Calculated properties

* isolated slab with 4 metal-atom layers built from bulk ferroelectric Pca21 Hf0.5Zr0.5O2 in the (111) orientation, polar axis along c, alternating Hf and Zr planes, 4 H2O adsorbed on each surface and 1 H⁺ transferred from the positive to the negative surface per 45 Å² cell: one-shot HSE06 on r2SCAN+rVV10 orbitals and geometries (remark: not checked against measurements; some molecules are loosely bound and turn easily; sensitive to the arrangement of H) shift in bulk-based ionization potential from the bare-slab value (averaged over both surfaces) -1.68 eV
* a free-standing (100) film of 6 cation layers cut from antipolar orthorhombic (Pbca) HfO2, indexed on a 10.0 × 5.2 × 5.0 Å cell, with 1 × (O replaced by NH) on each face per 26 Å² cell: one-shot HSE06 on r2SCAN+rVV10 orbitals and geometries (remark: not checked against measurements; sensitive to the arrangement of H) shift in bulk-based ionization potential from the bare-slab value (averaged over both surfaces) -0.85 eV
* free-standing ZrO2 slab (parent phase: monoclinic P21/c, orientation: (010), cation layers: 6), H2O coverage of 3 per 27 Å² on each side: one-shot HSE06 on r2SCAN+rVV10 orbitals and geometries (remark: not checked against measurements; some molecules are loosely bound and turn easily; sensitive to the arrangement of H) shift in bulk-based ionization potential from the bare-slab value (averaged over both surfaces) -2.31 eV